Relaxed structures from a DFT study of interstitial V at the perfect 60° dislocation in Si (Fd-3m)

They can include metastable forms and reference structures, such as a clean host or a free molecule. Learned potentials proposed many of the starting structures, and made any amorphous part.

The defect in the dipole's cell (Si576V, net moment 3 μB), relaxed in r2SCAN:
577
Lattice="18.2425 -18.9558 -1.0481 21.6862 18.9558 0.6063 0 0 15.3992" pbc="T T T"
Si 23.828 -0.402 -0.183
Si 25.969 0.443 -0.194
Si 17.625 -2.76 -0.061
Si 19.828 -16.193 0.005
Si 22.111 -15.392 0.019
Si 22.261 -5.923 0.049
Si 15.475 -3.596 0.007
Si 22.106 -3.558 -0.033
Si 24.315 -2.739 -0.014
Si 15.502 -15.431 0.067
Si 15.652 -13.08 0.135
Si 22.281 -13.026 0.071
Si 24.553 -12.265 0.111
Si 17.855 -12.244 0.088
Si 17.896 -9.886 0.106
Si 24.596 -9.872 0.109
Si 20.106 -9.08 0.082
Si 13.498 -6.832 0.145
Si 20.049 -6.718 0.051
Si 26.841 -6.651 0.123
Si 15.64 -5.948 0.087
Si 29.092 -3.312 0.141
Si 11.291 -3.178 0.144
Si 13.544 -9.15 0.174
Si 26.851 -9.076 0.168
Si 29.092 -5.765 0.187
Si 11.347 -9.888 0.339
Si 10.886 -0.929 0.331
Si 31.53 -2.645 0.354
Si 9.123 -6.141 0.485
Si 38.809 -0.429 0.521
Si 32.238 -0.341 0.458
Si 6.906 -6.778 0.607
Si 9.136 -3.855 0.59
Si 34.505 0.396 0.552
Si 34.973 2.728 0.715
Si 4.974 -2.74 0.756
Si 30.809 3.835 0.901
Si 33.038 6.758 0.874
Si 5.424 -0.405 0.969
Si 7.7 0.313 1.038
Si 1.147 0.422 0.974
Si 30.821 6.122 1
Si 8.399 2.621 1.134
Si 28.595 9.871 1.146
Si 29.059 0.906 1.151
Si 28.651 3.155 1.332
Si 10.84 3.288 1.342
Si 10.841 5.741 1.297
Si 26.44 6.82 1.336
Si 13.084 9.053 1.315
Si 26.395 9.139 1.307
Si 24.289 13.076 1.348
Si 17.677 5.909 1.434
Si 24.297 5.938 1.396
Si 13.093 6.629 1.36
Si 19.888 6.708 1.431
Si 19.832 9.071 1.401
Si 15.337 9.855 1.373
Si 22.042 9.88 1.376
Si 15.38 12.25 1.37
Si 22.084 12.24 1.395
Si 17.653 13.006 1.414
Si 24.438 15.428 1.418
Si 15.623 2.723 1.496
Si 22.312 2.747 1.543
Si 17.831 3.544 1.516
Si 24.461 3.584 1.477
Si 17.821 15.37 1.466
Si 20.1 16.189 1.473
Si 13.973 -0.458 1.674
Si 20.541 -0.413 1.726
Si 16.113 0.386 1.663
Si 22.719 0.405 1.733
Si 27.192 -0.296 1.753
Si 18.772 -15.391 1.946
Si 18.755 -3.566 1.88
Si 25.543 -3.499 1.944
Si 14.372 -2.809 1.926
Si 20.94 -2.76 1.869
Si 16.542 -16.24 1.97
Si 18.942 -13.033 2.002
Si 21.178 -12.23 1.997
Si 21.225 -9.864 2.006
Si 16.8 -9.095 2.036
Si 23.461 -9.076 2.023
Si 16.738 -6.742 2.012
Si 23.42 -6.697 1.986
Si 18.922 -5.926 1.968
Si 25.654 -5.883 2.024
Si 12.358 -3.906 2.047
Si 27.784 -2.611 2.001
Si 14.588 -12.262 2.067
Si 14.617 -9.925 2.095
Si 27.974 -9.924 2.112
Si 30.224 -6.628 2.136
Si 12.433 -6.189 2.123
Si 32.511 -5.891 2.246
Si 10.241 -9.171 2.305
Si 32.633 -3.507 2.285
Si 34.975 -2.774 2.349
Si 31.179 0.704 2.279
Si 10.229 -6.868 2.367
Si 8.114 -2.948 2.549
Si 35.521 -0.451 2.45
Si 37.778 0.382 2.46
Si 5.856 -5.957 2.554
Si 5.925 -3.629 2.65
Si 33.972 3.607 2.659
Si 10.84 -0.897 2.776
Si 31.769 2.928 2.765
Si 34.069 5.938 2.773
Si 2.184 -0.391 2.902
Si 4.469 0.415 2.938
Si 8.561 -0.666 2.959
Si 4.952 2.75 2.994
Si 29.725 6.823 2.977
Si 29.701 9.128 3.037
Si 7.298 3.469 3.06
Si 7.423 5.859 3.093
Si 27.556 6.05 3.239
Si 9.71 6.598 3.198
Si 11.96 9.896 3.221
Si 25.304 9.943 3.224
Si 12.149 2.623 3.322
Si 14.285 5.872 3.306
Si 16.519 6.688 3.345
Si 23.19 6.73 3.318
Si 16.477 9.068 3.309
Si 23.133 9.085 3.295
Si 18.715 9.853 3.327
Si 18.763 12.22 3.337
Si 25.334 12.269 3.258
Si 21 13.031 3.331
Si 25.566 2.797 3.417
Si 14.396 3.49 3.385
Si 21.177 3.558 3.447
Si 27.654 3.724 3.362
Si 21.007 5.916 3.363
Si 21.172 15.392 3.391
Si 23.413 16.229 3.372
Si 12.687 0.304 3.502
Si 18.994 2.746 3.462
Si 17.222 -0.423 3.63
Si 19.387 0.4 3.623
Si 23.929 -0.391 3.681
Si 26.096 0.487 3.679
Si 22.109 -3.552 3.815
Si 17.633 -2.766 3.795
Si 24.325 -2.739 3.838
Si 19.831 -16.19 3.863
Si 15.486 -15.431 3.901
Si 22.109 -15.384 3.872
Si 22.281 -13.021 3.92
Si 17.853 -12.246 3.935
Si 20.106 -9.08 3.929
Si 20.051 -6.716 3.897
Si 15.639 -5.955 3.942
Si 22.264 -5.919 3.897
Si 15.486 -3.601 3.852
Si 11.214 -2.998 3.856
Si 15.645 -13.077 3.97
Si 24.551 -12.261 3.959
Si 17.895 -9.887 3.954
Si 24.596 -9.87 3.956
Si 26.85 -9.076 4.016
Si 13.511 -6.871 4.049
Si 26.838 -6.652 3.971
Si 29.087 -5.768 4.032
Si 29.078 -3.318 3.982
Si 13.548 -9.183 4.053
Si 11.345 -9.912 4.199
Si 31.499 -2.65 4.193
Si 32.068 -0.318 4.223
Si 9.132 -6.097 4.318
Si 34.405 0.407 4.316
Si 6.917 -6.755 4.446
Si 9.128 -3.797 4.412
Si 38.812 -0.434 4.37
Si 34.947 2.725 4.548
Si 4.999 -2.741 4.623
Si 33.029 6.732 4.738
Si 1.13 0.429 4.821
Si 30.823 3.778 4.774
Si 5.527 -0.417 4.859
Si 30.814 6.078 4.865
Si 7.872 0.292 4.975
Si 8.432 2.627 4.993
Si 28.6 9.891 4.984
Si 26.425 6.866 5.124
Si 26.391 9.175 5.124
Si 10.855 3.296 5.199
Si 10.848 5.745 5.15
Si 24.299 5.945 5.238
Si 13.097 6.631 5.211
Si 13.085 9.055 5.166
Si 15.338 9.853 5.227
Si 22.043 9.88 5.227
Si 15.383 12.245 5.227
Si 22.087 12.241 5.248
Si 24.296 13.07 5.21
Si 15.612 2.723 5.343
Si 28.731 2.988 5.313
Si 24.452 3.59 5.327
Si 17.674 5.905 5.284
Si 19.887 6.704 5.285
Si 19.833 9.068 5.253
Si 17.654 13.005 5.266
Si 17.824 15.369 5.313
Si 24.455 15.426 5.282
Si 20.099 16.185 5.327
Si 22.305 2.754 5.384
Si 17.828 3.538 5.366
Si 13.842 -0.503 5.497
Si 16.009 0.375 5.498
Si 22.718 0.411 5.55
Si 20.554 -0.413 5.558
Si 18.76 -3.569 5.733
Si 20.943 -2.759 5.719
Si 27.249 -0.326 5.673
Si 16.517 -16.223 5.82
Si 18.76 -15.39 5.798
Si 21.176 -12.231 5.848
Si 23.416 -6.702 5.836
Si 18.93 -5.927 5.818
Si 12.286 -3.736 5.81
Si 25.539 -3.509 5.797
Si 14.374 -2.811 5.763
Si 18.938 -13.032 5.852
Si 14.608 -12.279 5.922
Si 21.222 -9.865 5.856
Si 16.805 -9.093 5.887
Si 23.46 -9.08 5.873
Si 16.746 -6.739 5.862
Si 12.384 -6.062 5.938
Si 25.651 -5.891 5.876
Si 27.786 -2.645 5.859
Si 14.634 -9.951 5.954
Si 27.974 -9.92 5.961
Si 30.222 -6.623 5.985
Si 10.241 -9.144 6.142
Si 32.505 -5.88 6.095
Si 32.621 -3.487 6.132
Si 10.218 -6.84 6.205
Si 34.964 -2.78 6.193
Si 35.496 -0.452 6.202
Si 37.767 0.398 6.293
Si 31.393 0.637 6.255
Si 5.874 -5.954 6.408
Si 8.176 -2.949 6.421
Si 29.102 0.882 6.373
Si 5.97 -3.622 6.513
Si 34.02 3.594 6.528
Si 31.832 2.919 6.638
Si 34.093 5.928 6.629
Si 2.166 -0.389 6.729
Si 4.432 0.427 6.747
Si 4.96 2.755 6.834
Si 29.712 6.847 6.813
Si 8.762 -0.724 6.916
Si 7.303 3.485 6.9
Si 7.423 5.87 6.938
Si 29.702 9.149 6.877
Si 9.71 6.604 7.046
Si 27.573 3.904 7.115
Si 27.502 6.185 7.05
Si 23.139 9.087 7.145
Si 11.96 9.9 7.071
Si 25.323 9.916 7.085
Si 25.353 12.254 7.115
Si 12.15 2.591 7.181
Si 14.392 3.479 7.238
Si 14.282 5.864 7.158
Si 21.017 5.914 7.214
Si 16.516 6.68 7.196
Si 23.2 6.733 7.168
Si 16.476 9.058 7.159
Si 18.712 9.85 7.176
Si 18.761 12.216 7.187
Si 20.996 13.026 7.182
Si 21.165 15.386 7.24
Si 23.399 16.232 7.215
Si 18.999 2.747 7.312
Si 25.565 2.796 7.252
Si 21.184 3.554 7.301
Si 17.221 -0.418 7.446
Si 12.749 0.277 7.425
Si 23.828 -0.4 7.517
Si 19.399 0.4 7.454
Si 25.969 0.446 7.503
Si 17.625 -2.76 7.638
Si 19.843 -16.194 7.704
Si 22.12 -15.392 7.719
Si 20.051 -6.715 7.75
Si 22.262 -5.92 7.748
Si 15.475 -3.595 7.706
Si 22.106 -3.556 7.666
Si 24.314 -2.737 7.685
Si 15.518 -15.412 7.791
Si 15.658 -13.066 7.835
Si 22.284 -13.026 7.769
Si 24.554 -12.266 7.811
Si 17.862 -12.236 7.789
Si 17.898 -9.879 7.806
Si 24.596 -9.873 7.808
Si 20.109 -9.076 7.781
Si 13.498 -6.829 7.844
Si 26.838 -6.654 7.822
Si 15.64 -5.947 7.785
Si 29.083 -3.321 7.844
Si 11.291 -3.178 7.843
Si 13.544 -9.147 7.871
Si 26.85 -9.078 7.868
Si 29.088 -5.773 7.887
Si 11.344 -9.876 8.038
Si 10.886 -0.93 8.03
Si 31.516 -2.663 8.076
Si 9.123 -6.141 8.181
Si 32.236 -0.369 8.185
Si 38.806 -0.43 8.211
Si 34.553 0.343 8.166
Si 6.907 -6.779 8.304
Si 9.136 -3.855 8.288
Si 34.995 2.738 8.429
Si 4.975 -2.74 8.455
Si 30.798 3.84 8.58
Si 33.028 6.771 8.559
Si 5.425 -0.405 8.668
Si 7.701 0.312 8.737
Si 1.147 0.423 8.673
Si 30.815 6.128 8.701
Si 29.004 0.952 8.795
Si 8.4 2.62 8.832
Si 28.595 9.869 8.84
Si 28.631 3.195 9.028
Si 10.84 3.287 9.041
Si 10.841 5.74 8.996
Si 26.44 6.821 9.034
Si 13.083 9.051 9.014
Si 26.395 9.14 9.007
Si 24.291 13.073 9.048
Si 17.677 5.908 9.133
Si 24.298 5.939 9.094
Si 13.093 6.627 9.059
Si 19.888 6.707 9.131
Si 19.833 9.069 9.101
Si 15.338 9.849 9.073
Si 22.043 9.879 9.076
Si 15.381 12.241 9.071
Si 22.086 12.238 9.095
Si 17.651 13.007 9.112
Si 24.441 15.426 9.118
Si 15.623 2.723 9.195
Si 22.315 2.748 9.242
Si 17.832 3.544 9.215
Si 24.465 3.586 9.174
Si 17.821 15.373 9.162
Si 20.099 16.188 9.177
Si 13.973 -0.458 9.373
Si 20.542 -0.411 9.427
Si 16.113 0.387 9.363
Si 22.721 0.407 9.435
Si 27.188 -0.298 9.456
Si 18.797 -15.38 9.643
Si 18.755 -3.564 9.58
Si 25.541 -3.496 9.644
Si 14.372 -2.808 9.626
Si 20.94 -2.758 9.569
Si 16.578 -16.229 9.669
Si 18.952 -13.024 9.7
Si 21.185 -12.224 9.696
Si 21.228 -9.859 9.705
Si 16.802 -9.09 9.736
Si 23.464 -9.073 9.723
Si 16.738 -6.738 9.711
Si 23.421 -6.695 9.685
Si 18.923 -5.923 9.667
Si 25.654 -5.882 9.723
Si 12.358 -3.905 9.747
Si 27.782 -2.613 9.702
Si 14.598 -12.248 9.766
Si 14.614 -9.911 9.795
Si 27.971 -9.929 9.811
Si 30.217 -6.639 9.836
Si 12.433 -6.188 9.822
Si 32.503 -5.914 9.945
Si 10.237 -9.163 10.004
Si 32.624 -3.538 9.986
Si 34.954 -2.794 10.042
Si 31.064 0.697 10.002
Si 10.227 -6.862 10.066
Si 35.57 -0.489 10.145
Si 8.115 -2.949 10.248
Si 37.799 0.4 10.155
V 33.55 1.201 10.198
Si 5.857 -5.958 10.252
Si 5.926 -3.63 10.348
Si 33.951 3.684 10.354
Si 10.84 -0.897 10.475
Si 31.691 2.986 10.504
Si 34.058 6.003 10.478
Si 2.185 -0.393 10.599
Si 4.471 0.414 10.637
Si 8.561 -0.666 10.658
Si 4.958 2.748 10.694
Si 29.718 6.829 10.677
Si 29.697 9.134 10.736
Si 7.301 3.468 10.76
Si 7.423 5.857 10.793
Si 27.551 6.054 10.943
Si 9.709 6.594 10.897
Si 11.957 9.889 10.921
Si 25.305 9.94 10.926
Si 12.148 2.622 11.022
Si 14.285 5.871 11.006
Si 16.52 6.685 11.045
Si 23.191 6.729 11.018
Si 16.478 9.064 11.009
Si 23.134 9.084 10.994
Si 18.715 9.853 11.025
Si 18.764 12.22 11.034
Si 25.335 12.267 10.959
Si 21.001 13.028 11.031
Si 25.564 2.799 11.117
Si 14.396 3.49 11.084
Si 21.179 3.558 11.147
Si 27.651 3.729 11.074
Si 21.008 5.916 11.063
Si 21.175 15.388 11.089
Si 23.415 16.227 11.071
Si 12.687 0.303 11.201
Si 18.996 2.747 11.162
Si 17.223 -0.423 11.33
Si 19.387 0.401 11.323
Si 23.932 -0.389 11.383
Si 26.101 0.491 11.385
Si 22.109 -3.55 11.515
Si 17.633 -2.765 11.495
Si 24.325 -2.737 11.539
Si 19.841 -16.19 11.561
Si 15.503 -15.402 11.57
Si 22.116 -15.384 11.572
Si 22.282 -13.021 11.62
Si 17.863 -12.235 11.632
Si 20.11 -9.074 11.629
Si 20.053 -6.712 11.597
Si 15.64 -5.953 11.642
Si 22.266 -5.916 11.597
Si 15.486 -3.599 11.552
Si 11.214 -2.998 11.557
Si 15.655 -13.056 11.669
Si 24.552 -12.262 11.659
Si 17.899 -9.878 11.653
Si 24.595 -9.872 11.656
Si 26.848 -9.08 11.716
Si 26.833 -6.658 11.671
Si 29.08 -5.78 11.732
Si 29.068 -3.333 11.678
Si 13.548 -9.177 11.757
Si 13.511 -6.866 11.75
Si 11.341 -9.892 11.901
Si 31.478 -2.665 11.866
Si 32.036 -0.339 11.885
Si 9.132 -6.096 12.02
Si 6.916 -6.752 12.146
Si 9.127 -3.796 12.112
Si 38.814 -0.438 12.066
Si 34.531 0.358 12.148
Si 34.979 2.727 12.226
Si 5 -2.742 12.322
Si 1.132 0.43 12.517
Si 30.798 3.807 12.525
Si 33.017 6.754 12.455
Si 5.526 -0.417 12.559
Si 30.802 6.104 12.573
Si 7.871 0.291 12.675
Si 8.432 2.626 12.694
Si 28.598 9.894 12.686
Si 26.426 6.862 12.833
Si 26.391 9.173 12.828
Si 10.855 3.294 12.9
Si 10.847 5.744 12.851
Si 24.298 5.945 12.94
Si 13.096 6.629 12.911
Si 13.084 9.051 12.866
Si 15.339 9.847 12.927
Si 22.044 9.879 12.927
Si 15.382 12.236 12.926
Si 22.088 12.24 12.947
Si 24.297 13.069 12.91
Si 15.612 2.723 13.043
Si 28.717 2.973 13.028
Si 24.452 3.59 13.03
Si 17.674 5.905 12.985
Si 19.887 6.704 12.984
Si 19.833 9.069 12.952
Si 17.652 13.004 12.961
Si 17.823 15.368 13.008
Si 24.456 15.425 12.981
Si 20.098 16.184 13.022
Si 22.305 2.754 13.085
Si 17.828 3.538 13.066
Si 13.841 -0.502 13.197
Si 16.009 0.376 13.198
Si 20.554 -0.413 13.257
Si 22.719 0.411 13.25
Si 18.76 -3.569 13.434
Si 20.943 -2.759 13.42
Si 27.259 -0.321 13.378
Si 16.512 -16.221 13.501
Si 18.758 -15.389 13.487
Si 21.176 -12.231 13.547
Si 23.417 -6.701 13.537
Si 18.93 -5.926 13.518
Si 12.287 -3.736 13.511
Si 25.54 -3.508 13.497
Si 14.374 -2.81 13.464
Si 18.938 -13.032 13.55
Si 14.608 -12.277 13.622
Si 21.222 -9.865 13.556
Si 16.806 -9.092 13.587
Si 23.46 -9.08 13.573
Si 16.746 -6.738 13.563
Si 12.384 -6.061 13.64
Si 25.651 -5.891 13.576
Si 27.788 -2.644 13.559
Si 14.634 -9.949 13.656
Si 27.973 -9.921 13.661
Si 30.22 -6.625 13.684
Si 32.503 -5.88 13.786
Si 32.616 -3.487 13.816
Si 10.239 -9.141 13.85
Si 10.217 -6.838 13.908
Si 34.963 -2.794 13.889
Si 31.403 0.637 13.922
Si 35.527 -0.481 14.049
Si 37.783 0.397 13.991
Si 5.874 -5.954 14.109
Si 8.176 -2.95 14.123
Si 29.116 0.871 14.101
Si 5.969 -3.622 14.213
Si 34.021 3.598 14.208
Si 31.836 2.917 14.347
Si 34.092 5.931 14.325
Si 2.165 -0.388 14.428
Si 4.431 0.427 14.447
Si 4.959 2.754 14.537
Si 29.707 6.857 14.526
Si 8.761 -0.724 14.616
Si 7.302 3.484 14.601
Si 7.423 5.869 14.638
Si 29.699 9.157 14.581
Si 9.71 6.604 14.746
Si 27.574 3.888 14.835
Si 27.505 6.172 14.758
Si 23.139 9.087 14.846
Si 11.959 9.898 14.771
Si 25.322 9.917 14.787
Si 25.353 12.255 14.815
Si 12.15 2.591 14.881
Si 14.392 3.48 14.938
Si 14.281 5.864 14.859
Si 21.016 5.915 14.914
Si 16.515 6.68 14.896
Si 23.2 6.733 14.87
Si 16.476 9.059 14.86
Si 18.712 9.851 14.875
Si 18.76 12.218 14.885
Si 20.995 13.026 14.88
Si 21.165 15.386 14.936
Si 23.399 16.233 14.912
Si 18.999 2.747 15.012
Si 25.561 2.793 14.957
Si 21.183 3.555 15.001
Si 17.221 -0.419 15.145
Si 12.749 0.277 15.126
Si 19.398 0.4 15.153
